Calculated properties

Compound, System, Functional, Result
Ni(acac)2 adsorbed on Ni/Si-terminated NiSi(010) (axes b < a < c), acac: acetylacetonate, rev-vdW-DF2, shortest Ni–Si bond length between adsorbate and surface 2.28 angstrom; shortest Ni(adsorbate)–Ni(surface) bond length 2.57 angstrom; shortest O–Si bond length between adsorbate and surface 1.69 angstrom; shortest O–Ni bond length between adsorbate and surface 2.00 angstrom; shortest C–Si bond length between adsorbate and surface 2.01 angstrom; shortest C–Ni bond length between adsorbate and surface 2.21 angstrom
"Ni(CH2CHCH2)2 adsorbate on delta-Ni2Si(100) indexed with b < a < c, Ni termination, precovered with H at 7.6 nm⁻²", supercell area of 1.05 nm², rev-vdW-DF2, "shortest Ni–Si bond length between adsorbate and surface 2.29 angstrom; shortest Ni(adsorbate)–Ni(surface) bond length 2.63 angstrom; shortest C–Ni bond length between adsorbate and surface 2.03 angstrom; r_max(C–C), adsorbate-internal bonds 1.46 angstrom; longest Ni–C bond in the adsorbed species 2.13 angstrom"